compound & space group & system & theory & remark & result \\
\hline
ordered Hf$_{0.5}$Zr$_{0.5}$O$_{2}$ & Pc & substitutional La impurity at the Hf site, ferroelectric orthorhombic phase with alternating (001) planes of Hf and Zr, q = -1 & r²SCAN & such values missed their lab check, which had only other elements & initial-state Zr 3d binding-energy shift from the perfect crystal (mean over 2 atoms 3.5 Å from the defect's centre) -0.24 eV; initial-state Zr 3d binding-energy shift from the perfect crystal (mean over 2 atoms 3.6 Å from the defect's centre) -0.14 eV; initial-state Zr 3d binding-energy shift from the perfect crystal (one atom 3.7 Å from the defect's centre) -0.33 eV \\
monoclinic ZrO2 & P21/c & F on O's site, charge +1, on the O site with 3 Zr at 2.05 to 2.16 Å & r²SCAN & such values missed their lab check, which had only other elements & initial-state Zr 3d binding-energy shift from the perfect crystal (one atom 2.2 Å from the defect's centre, the lower in value of 2 sorts there) 0.35 eV; initial-state Zr 3d binding-energy shift from the perfect crystal (one atom 2.2 Å from the defect's centre, the higher in value of 2 sorts there) 0.45 eV; initial-state Zr 3d binding-energy shift from the perfect crystal (one atom 2.3 Å from the defect's centre) 0.35 eV; initial-state Zr 3d binding-energy shift from the perfect crystal (one atom 3.7 Å from the defect's centre) 0.17 eV \\